According to r²SCAN, intermetallic Ni2PtZn2 in C2/m has a real part of the dielectric constant at a wavelength of 633 nm of -6.7 and an ε_2 at 633 nm of 18.
According to r²SCAN shifted to the HSE06 gap, Ba3Ca(CN2)N2 in Pnma has a computed excess of the optical onset over the energy gap of 0.15 eV, a direct optical absorption onset E_onset at 10 μm⁻¹ of 3.07 eV, a direct absorption coefficient at 589 nm of 0.00 per μm and a photovoltaic efficiency limit of a 0.5 μm film from direct optical transitions of 12.9 %.
According to r²SCAN, Ca3Al4Si2 in P-62m has a reflectivity (450 nm) of 59 %, a reflectivity (550 nm) of 56 %, a reflectivity (633 nm) of 57 % and a reflectivity (650 nm) of 57 %.
According to r²SCAN, the strontium vanadium hydride Sr2VH6 in Fm-3m has an atomic volume of 12.6 Å³ per atom.
At the r²SCAN level, intermetallic ZrRuZn2 in Pmmn (remark: elastically unstable) shows an elastic stiffness C44 of -20.4 GPa, an elastic stiffness C55 of 29.4 GPa and an elastic stiffness C66 of 16.3 GPa.
According to r²SCAN, Mg4Se3S in Pm-3m has a r2SCAN band gap before spin-orbit correction of 2.60 eV.
At the r²SCAN level, intermetallic LaRuAl4 in Pmma (remark: metallic, and in good metals electrons carry most of the heat) shows a Pugh ratio (K/G) of 1.56, a speed of sound (longitudinal) of 5.75 km/s, a speed of sound (transverse waves) of 3.38 km/s, a v_m of 3.75 km/s, a characteristic Debye temperature Θ of 416 K and a minimum lattice thermal conductivity κ_min of 0.97 W/m-K.
According to r²SCAN, intermetallic LaAuZn2Ga in Imm2 has an EFG V_zz (La) of 3.74 ×10²¹ V/m², a La quadrupolar asymmetry parameter η_Q of 0.22, a modulus of the lanthanum nuclear quadrupole coupling e²Qq/h of 18.6 MHz, a highest-frequency La NQR line of 3.97 MHz, an EFG V_zz (Ga) of 2.37 ×10²¹ V/m² and a Ga quadrupolar asymmetry parameter η_Q of 0.35.
At the r²SCAN level, Mg2NbBO6 in Pnma shows a ⟨q_Bader⟩(Mg) of 1.76 e, a ⟨q_Bader⟩(Nb) of 2.85 e, a ⟨q_Bader⟩(B) of 2.42 e and a ⟨q_Bader⟩(O) of -1.47 e.
At the r²SCAN level, intermetallic FeNiRhPd in Pmmm shows an atomic volume of 13.1 Å³ per atom.
According to r²SCAN+rVV10 shifted to the HSE06 gap, the barium niobium sulfide Ba6Nb5S17 in P1 has a computed excess of the optical onset over the energy gap of 0.10 eV, a direct optical absorption onset E_onset at 10 μm⁻¹ of 0.65 eV, a direct absorption coefficient at 589 nm of 15 per μm and a photovoltaic efficiency limit of a 0.5 μm film from direct optical transitions of 14.9 %.
According to r²SCAN, CaRu2P2 in I4/mmm has a reflectivity (450 nm) of 45 %, a reflectivity (550 nm) of 45 %, a reflectivity (633 nm) of 44 % and a reflectivity (650 nm) of 43 %.
According to r²SCAN, RuRhGaGe in F-43m has an elastic shear modulus of 69.8 GPa, an elastic modulus (E) of 189 GPa, a Poisson's ratio ν of 0.36, a density ρ of 10.5 g/cm3, a bulk modulus −V(∂P/∂V) of 218 GPa and a universal anisotropy of 0.70.
According to r²SCAN, intermetallic Sc3NiIr in Pmmn has an imaginary part of the dielectric constant due to interband transitions at 3 eV of 13 and an imaginary part of the dielectric constant due to interband transitions at 5 eV of 8.9.
According to r²SCAN, perovskite PrMnO3 has an average spin moment m_s per Mn site including the moments it induces of 3.99 μ_B.
At the r²SCAN+rVV10 level, the yttrium scandium telluride Y2ScTe in Amm2 shows a minimum Sc–Te interatomic distance of 2.92 Å, a minimum Y–Sc interatomic distance of 3.20 Å and a minimum Y–Te interatomic distance of 3.21 Å.